Calculated properties

At the PBE+D3(BJ) level, S7Sb8Se5 (space group No. 6) shows a ρ of 5.357 g cm⁻³, a mean NN distance of 2.587 Å, a unit cell dimension a of 11.04 Å, a cell length b of 3.898 Å, a c-axis lattice parameter of 11.48 Å and a conventional-cell β of 90.45 degrees. According to GGA-PBE, a neutral Sn vacancy in Au5Sn (space group R32) (24-atom cell) has a mean radial shift ⟨Δr⟩ of the defect's first neighbours (negative if inward) of -0.085 Å and a maximum host-atom displacement Δr_max of 0.096 Å. At the r²SCAN level, the Co2Ge2Y (100) surface (space group No. 139) (t_film = 3.9 Å) shows a D(E) averaged from about 0.2 eV below to about 0.2 eV above EF of 0.894 states/eV per atom. At the HSE06 level, the As2In5Sb3 (11-20) surface (space group No. 160) (t_film = 4.5 Å) shows a conduction band minimum below the vacuum level of 3.47 eV. At the GGA-PBE level, the AlAsGaN (11-20) surface (space group No. 156) (t_film = 5.3 Å) shows a conduction band minimum below the vacuum level of 4.18 eV. According to GGA-PBEsol, Rh (space group Fm-3m) has a unit cell dimension a of 3.791 Å, a ρ of 12.55 g cm⁻³, a mean NN distance of 2.681 Å and an average distance d_avg from Rh to the 12 nearest atoms of 2.681 Å. As measured, Rh (Fm-3m) has a = 3.79 Å (fcc, 298 K) and a density of 12.4 g/cm³ (cubic). According to SevenNet-0+D3(BJ) (machine-learned potential), v_{Se}⁰ in Ga4S3Se (space group No. 44) (relative to the pure elements, supercell of 32 atoms) has an E_f of 2.15 eV. At the r2SCAN+D4 level, In3GaSe2Te2 (space group P3m1) shows a calculated energy gap of 0.19 eV.